Computed values

Zr2CuSb3 (space group P-4m2), compare: mixture by PBEsol against the same mixture relaxed again → energy in PBEsol above the mixture of its competing phases 65 meV per atom
FeZr₄N₂ (space group Cmcm, No. 63), compare: mixture by PBEsol against the same mixture relaxed again → energy in PBEsol above the mixture of its competing phases 13 meV per atom
Na₃BP₂ (space group P2₁/c, No. 14), compare: mixture by PBEsol against the same mixture relaxed again → energy in PBEsol above the mixture of its competing phases 80 meV per atom
Co₅LaGe₃ (space group Cmcm, No. 63), compare: mixture by PBEsol against the same mixture relaxed again → energy in PBEsol above the mixture of its competing phases 34 meV per atom
Y₃Se₃S (space group I4₁32, No. 214), compare: mixture by PBEsol against the same mixture relaxed again → energy in PBEsol above the mixture of its competing phases 27 meV per atom
In3Se4 (space group R-3m), compare: mixture by PBEsol against the same mixture relaxed again → energy in PBEsol above the mixture of its competing phases -8 meV per atom
Hf2Ta2C3 (space group C2/m), compare: mixture by PBEsol against the same mixture relaxed again → energy in PBEsol above the mixture of its competing phases 13 meV per atom
PtSbTe (space group P213), compare: mixture by PBEsol against the same mixture relaxed again → energy in PBEsol above the mixture of its competing phases 37 meV per atom
Mo₆NdTe₈ (space group R3̄, No. 148), compare: mixture by PBEsol against the same mixture → energy in PBEsol above the mixture of its competing phases 40 meV per atom
Rh₁₂Sr₂Si₇ (space group P6̄, No. 174), compare: mixture by PBEsol against the same mixture relaxed again → energy in PBEsol above the mixture of its competing phases 0.0 meV per atom
Ni4Sb3Te5 (space group R3), compare: mixture by PBEsol against the same mixture relaxed again → energy in PBEsol above the mixture of its competing phases 21 meV per atom
GaGd₂SbO₇ (space group Imma, No. 74), compare: mixture by PBEsol against the same mixture relaxed again → energy in PBEsol above the mixture of its competing phases -4 meV per atom
SrCu2O2 (space group I41/amd), compare: mixture by PBEsol against the same mixture relaxed again → energy in PBEsol above the mixture of its competing phases 25 meV per atom